formula & space group & system & theory & remark & result \\
\hline
Sm$_{4}$O$_{4}$Se$_{3}$ & Amm2, No. 38 & - & DFT-r2SCAN & - & C$_{44}$ 50.1 GPa; C$_{55}$ 8.1 GPa; C$_{66}$ 55.6 GPa \\
Nd2S3 & Pnma & at 300 K & DFT-r2SCAN & - & upper cut-off frequency enclosing 50% of the integrated spectral thermal conductivity κ(ω) 49 cm⁻¹; upper cut-off frequency enclosing 90% of the integrated spectral thermal conductivity κ(ω) 125 cm⁻¹ \\
Mg$_{2}$Co$_{3}$O$_{8}$ & P$\bar{1}$, No. 2 & temperature: 300 K & r²SCAN+U & - & lattice component of thermal conductivity (κ$_{l}$) 19 W/(m K); lattice contribution to thermal conductivity in the isotopically pure limit 19 W/(m K); phonon thermal conductivity for a grain size of 100 nm 11 W/(m K); lattice thermal diffusivity (D$_{lat}$) 6.4 mm²/s; isochoric heat capacity per unit volume 2.98 MJ/(m³ K); specific-heat-weighted anharmonic phonon linewidth in percent of frequency 0.99 \\
MoTe$_{2}$ & P$\bar{6}$m2, No. 187 & - & r²SCAN+rVV10 and r²SCAN & - & ν of the strongest IR band 239 cm⁻¹; integrated intensity of the strongest infrared absorption band 272 km/mol; sum of infrared (IR) band intensities 280 km/mol; highest polar LO phonon frequency 294 cm⁻¹ \\
Ba$_{3}$LaInSe$_{6}$ & R$\bar{3}$c, No. 167 & - & r²SCAN+rVV10 & - & mean force-constant self-term for Ba 59 N/m; mean force-constant self-term for La 118 N/m; mean force-constant self-term for In 100 N/m; mean force-constant self-term for Se 77 N/m \\
Mg$_{3}$Ni$_{2}$Ga & Fd$\bar{3}$m, No. 227 & - & DFT-r2SCAN & - & one-dimensional r.m.s. amplitude of vibration of magnesium atoms at 0 K 0.057 Å; one-dimensional r.m.s. amplitude of vibration of nickel atoms at 0 K 0.044 Å; one-dimensional r.m.s. amplitude of vibration of gallium atoms at 0 K 0.041 Å \\
PtGeSe & Pca2$_{1}$, No. 29 & - & r²SCAN with spin–orbit coupling & The undoped crystal's own electrons and holes change the coefficient by 10 μV/K or more up to 10¹⁸ per cm³ at 600 K and up to 10¹⁹ at 900 K, and the second set's often at heavier doping and lower temperature too. Those values, of which some even have their sign reversed, hang on the gap, and on giving electrons and holes the same relaxation time. r2SCAN usually makes a gap too narrow. HSE06 gives these bands a gap of 0.86 eV & intrinsic Seebeck coefficient at 300 K -303 μV/K; intrinsic Seebeck coefficient at 600 K -154 μV/K; intrinsic Seebeck coefficient at 900 K -111 μV/K \\
BaSrF$_{4}$ & I4$_{1}$/amd, No. 141 & temperature: 300 K & DFT-r2SCAN & - & κ$_{L}$ along a in a single 100 nm grain 3.1 W/(m K); b-axis κ$_{ph}$ within one 100 nm crystallite 3.1 W/(m K); intragranular κ$_{lat}$ along the c axis (grain size 100 nm) 3.4 W/(m K) \\
LaRuGe$_{3}$ & I4mm, No. 107 & - & DFT-r2SCAN & - & mean force-constant self-term for La 94 N/m; mean force-constant self-term for Ru 249 N/m; mean force-constant self-term for Ge 120 N/m \\
double perovskite NaNd$_{2}$IrO$_{6}$ & - & - & r²SCAN and HSE06 & - & highest polar LO phonon frequency 704 cm⁻¹ \\
HfZr2Pt4Sb4 & I-42m & - & DFT-r2SCAN & - & ε(0) 18.4 \\
Ga$_{2}$SbP & I$\bar{4}$2d, No. 122 & - & DFT-r2SCAN & signs depend on the cell's orientation & electro-optic coefficient r$_{41}$ 2.21 pm/V; electro-optic coefficient r$_{63}$ 2.13 pm/V \\